r2SCAN predicts that Pt4CuAgGa2 (Cmmm) has a ΔE_f of -0.42 eV atom⁻¹.
HSE06 gives CaCd2PdPt (Cmcm) a ΔE_f of -0.58 eV atom⁻¹.
vdW-DF-cx predicts that SnMoS2Se2 (P3m1) (remark: doubtful: it includes the strain energy of another functional's geometry) has a ΔE_f of -0.45 eV atom⁻¹.
HSE06 predicts that HfTiNbAu (P4mm) has a ΔE_f of -0.23 eV atom⁻¹.
LDA predicts that W4Rh (I4/m) (remark: doubtful: it includes the strain energy of another functional's geometry) has a ΔE_f of 0.16 eV atom⁻¹.
PBEsol predicts that Mg2Cd4ZnS7 (R3m) has a ΔE_f of -0.88 eV atom⁻¹.
r2SCAN+D4 predicts that MgCd4Se5 (I-4) (remark: doubtful: it includes the strain energy of another functional's geometry) has a ΔE_f of -0.88 eV atom⁻¹.
vdW-DF-cx gives Nb6IrPt (Pm-3) a ΔE_f of -0.41 eV atom⁻¹.